1. MFM capacitor at 0 V (ferroelectric: tetragonal P4mm BaTiO₃ (001), both electrodes: Pt (001)), 17 cation planes thick, ending in BaO, at -3% biaxial strain, fcc Pt strained to fit the film, single domain: r2SCAN+rVV10 (remark: this method missed its lab check; an interface reacted; includes any change in the interface's bonding) change in electron Schottky barrier height on polarization reversal (P away from minus toward the electrode) -0.30 eV, change in electron Schottky barrier height on polarization reversal, scaled to a thick film (P away from minus toward the electrode) -0.29 eV, screening length λ_eff -0.024 Å
2. clean (010)-oriented NiSi surface (Pnma convention, b shorter than a and c), O atom (in C3NiO3; bonded to C; one of 3 alike) of reacted Ni(CO)4 (split into C3NiO3 (on Ni and Si) and CO (on Ni)), adsorbate coverage of 0.89 per nm²: r2SCAN on r2SCAN+rVV10 geometries (remark: the thin slab distorts; the surface is metastable, as it has a lower form; other products may be lower) Bader atomic charge q(O) in the electronic ground state -1.14 e, atoms-in-molecules (AIM) charge on O with the core vacancy present and its charge counted -0.72 e, Bader electrons gained by the adsorbate upon core-hole creation (overestimates the charge transfer) 0.89, initial-state O 1s CLS range over like atoms (max − min) 0.33 eV
3. cleavage of oxygen from surface-bound CH₂C(CH)O, with CH₂CCH and O both staying adsorbed, on NiSi₂(111) terminated by silicon: harmonic transition-state theory on RPBE//rev-vdW-DF2 log₁₀ of the forward rate constant k_f (s⁻¹) at 200 °C 2.8, log₁₀ of the forward rate constant k_f (s⁻¹) at 300 °C 4.7, log₁₀ of the forward rate constant k_f (s⁻¹) at 400 °C 6.1, lg(k_rev/s⁻¹) at 300 °C, site-normalised, unit coverages 6.5
4. Co(0001)-mediated cleavage SiH₂N(C(CH₃)(NCH(CH₃)₂))(CH(CH₃)₂)_ads → iPr-amd_ads + SiH₂_ads, iPr-amd: N,N'-diisopropylacetamidinate: harmonic transition-state theory on RPBE//rev-vdW-DF2 (remark: the barrier may be far too high, as the path may not begin at the reactant's lowest pose; further bonds break past the saddle) log₁₀ of the forward rate constant k_f (s⁻¹) at 200 °C -5.0, log₁₀ of the forward rate constant k_f (s⁻¹) at 300 °C -2.1, log₁₀ of the forward rate constant k_f (s⁻¹) at 400 °C 0.0, lg(k_rev/s⁻¹) at 300 °C, site-normalised, unit coverages -2.4
5. clean W(110) surface, reaction [CH3O3S]* + Hf(NMe2)4 → NMe2* + [CH3O3S]Hf(NMe2)3* (Hf(NMe2)4 = tetrakis(dimethylamido)hafnium) at a full inhibitor layer of methanesulfonic acid (bound by MeSO3H → CH3SO3* + ½ H2; 6.1 per nm²), less one molecule per cell,, in-plane cell area 1.48 nm²: optB88-vdW//r2SCAN+rVV10 (remark: not checked against measurements) reaction energy to the adsorbed products, relative to the separated reactants 0.56 eV
6. an O vacancy in amorphous In-Ga-Zn oxide (In:Ga:Zn = 10:1:1), 177-atom sample no. 7: HSE06 (relaxed in HSE06) (remark: a learned potential made the glass; not checked against measurements; the highest saddle's energy is only estimated; corrected for the glass's own relaxation) long-range migration enthalpy E_m from the ground-state site, q = +2 1.14 eV
7. Cu/GaN(101̄0) (single adatom, bare surface): rev-vdW-DF2 (remark: the same calculation in r2SCAN+rVV10 missed its lab check on barriers) E_d (hopping, easiest direction) 0.520 eV, activation energy for surface diffusion by hopping, second-lowest-barrier direction 1.018 eV
8. gas-phase dissociative electron attachment e⁻ + TiCl2(NMe2)2 → TiCl2(NMe2) + NMe2⁻: ωB97M-V//ωB97X-D3(BJ) (remark: not checked against measurements) thermochemical threshold E_th(0 K) 2.50 eV
9. free pair of neutral krypton and silver atoms, unrestricted formalism, lowest electronic state obtained: scalar-relativistic r2SCAN expectation value of S² at a separation of 2.2 Å 0.75, expectation value of S² at a separation of 2.4 Å 0.75, expectation value of S² at a separation of 2.6 Å 0.75, expectation value of S² at a separation of 2.8 Å 0.75, expectation value of S² at a separation of 3 Å 0.75
10. C in Fd-3m, F on C's site, charge 0, spin 3/2, about C3v symmetry, nucleus: C with 4 C at 1.53 to 1.55 Å, 2.32 Å from the atom with the most spin, mean of 6 alike: PBEsol on HSE06 geometries (remark: a state with opposed spins is lower; not HSE06's ground state) ¹³C Fermi contact term a 12.2 MHz, dipolar part of the ¹³C hyperfine interaction, (A∥ − A_iso)/2 1.46 MHz, spin-up minus spin-down electron count in the atom's Voronoi cell 0.037 electrons
11. gaseous Ta(O)H2⁺, singlet, cation of: dihydridooxotantalum: ωB97X-D3(BJ) internuclear separation R(Ta–O) 1.659 Å, distance from central Ta to ligand H 1.733 Å, H-Ta-H bond angle 101 deg, H–Ta–O angle 98 deg
12. solid Sn(C5H4NSe)2(Me)2 (C5H4NSe has SMILES [Se-]c1ccccn1), molecular crystal, space group Pna21, 8 formula units per primitive cell: rev-vdW-DF2 average Sn–Se bond length 2.675 Å, average Sn–C bond length 2.155 Å, shortest intermolecular d(C···H) 2.63 Å, closest approach of carbon atoms in different molecules 3.34 Å, closest approach of selenium atoms in different molecules 3.47 Å
13. a-InGaZnO₄ at a low density of 5.53 g/cm³, O atom (bonded to 1 In and 2 Ga at 1.80 to 2.17 Å), undefected host, quenched structure no. 7: LAK on r2SCAN geometries (remark: such values missed their lab check; a learned potential made the glass) C_Q(¹⁷O) 4.41 MHz
14. Si(100)-2×1:H, with a single H on every dimer atom, reaction Si-H* + HfCp(OMe)3 → Si-Hf(C5H5)(OMe)2* + MeOH (HfCp(OMe)3 = (cyclopentadienyl)trimethoxohafnium), in-plane cell area 1.18 nm²: rev-vdW-DF2//r2SCAN+rVV10 (remark: not checked against measurements) reaction energy to the adsorbed products, relative to the separated reactants 0.26 eV, reaction energy from the separated reactants to the separated products 0.54 eV, product desorption energy 0.28 eV
15. gas-phase reaction HfCl4 + cyclo[NHSiH2NHSiH2] → Hf(cyclo[NSiH2NHSiH2])Cl3 + HCl, second reactant: a molecular model of a silazane ring of two Si; surface modeled: silicon nitride: ωB97X-D3(BJ) length of the first reactant's hafnium–chlorine bond undergoing reaction 2.31 Å, Mayer bond order (MBO) of the reactive Hf–Cl bond in the first reactant 1.17, Hirshfeld stockholder charge of the first reactant's hafnium atom 0.66 e
16. monoclinic ZrO2 in P21/c, Ru on Zr's site, net spin 1 μB at charge -3 and 0 μB at charge -4, in a metastable form at charge -4: DD-r2SCAN + one-dimensional multiphonon theory with HSE06 coupling (remark: one charge is never the lowest (negative U); it has rearranged away from the named sites; the repulsion is overstated; such values missed their lab check badly, and real capture can be far faster) direct multiphonon electron capture cross-section at room temperature, charge state -3 5e-21 cm²
17. Si DB with N_2O backbonding near the Si₄O₅N₂/Si(001) interface, 4.1 Å into the amorphous Si4O5N2 from interface 1, total charge 0, reaction: Si-H + HF → Si-F + H2: r2SCAN (remark: one path at one site in one model; an end point may not be fully relaxed; not checked against measurements) E_rel of the initial state (ref. charge-neutral passivated site alone and free HF) -0.37 eV, reaction energy ΔE_r with non-interacting reactants and non-interacting products -1.30 eV
18. C/Ir(111), C areal density 1.7 nm⁻², minimum-energy site: RPBE on rescaled rev-vdW-DF2 geometries (remark: the same calculation in rev-vdW-DF2 missed its lab check on pure metals) energy change for decomposition of gaseous CH₄ into adsorbed C and 2 H₂(g) (negative if energy is released) 1.74 eV
19. Sr₃Ti₂O₇:Sn (Ruddlesden-Popper structure, 2 Sn in place of Ti per 2 f.u.), lowest arrangement found, stress-free, space group P21/m, the ideal Ruddlesden-Popper cell's axes a ≤ b: PBEsol on r2SCAN+rVV10 geometries (remark: this method missed its lab check) optical dielectric constant ε_opt (E ∥ a) 4.61, high-frequency dielectric constant along b 4.61, ε_∞ along c 4.55
20. C1 Si1 in P6₃mc, Al_C at the (0001) double Shockley stacking fault (2SSF) of type (6,2), 4H polytype, Zhdanov notation read towards the Si face, charge state -1, referenced to its bulk cubic site on the lower-energy side of the polar fault: HSE06 on r2SCAN geometries (VASP) (remark: not checked against measurements; uncertain by about 0.01 eV from the potential step across the fault) E_site at d = 0.9 Å from the fault center (cation-face side, cubic layer) 0.069 eV, segregation energy E_seg (negative if favorable) in locally cubic stacking, 1.6 Å from the fault center on the anion-face side 0.139 eV, E_site at d = 3.5 Å from the fault center (cation-face side, cubic layer) 0.019 eV
21. rutile-type TiO₂ with 1 Si substituted for Ti per 8 formula units, (110) epi film, biaxial strain 0%, SG C2/m, ideal rutile axes a ≤ b: PBEsol on r2SCAN+rVV10 geometries (remark: this method missed its lab check; for one orientation of the dopants) optical dielectric constant ε_opt (E ∥ a) 6.72, high-frequency dielectric constant along b 6.72, ε_∞ along c 8.04
22. bilayer InSe (parallel, AbbA BccB stacking), strain: -2% biaxial, stacking order: bottom → top, anions: uppercase: LDA (remark: not checked against measurements) valence band edge referenced to the upper vacuum level -5.907 eV, E_C − E_vac,top -4.508 eV
23. amorphous mixed oxide of indium, gallium and zinc in the atomic proportions 3:1:1, Zn atom (bonded to 4 O at 1.92 to 2.00 Å), undefected host, quenched structure no. 1: LAK on r2SCAN geometries (remark: such values missed their lab check; a learned potential made the glass; the sign means little, as η is near 1) ⁶⁷Zn quadrupole coupling constant (C_Q) 9.9 MHz
24. reaction MoCp(CO)* → Mo(CO)* + (Cp)* on Mo(321): rev-vdW-DF2 (remark: this method missed its lab check; the barrier may be far too high, as the path may not begin at the reactant's lowest pose; DFT didn't follow the whole path) E_TS − E_IS, with the adsorbed reactant as initial state 0.86 eV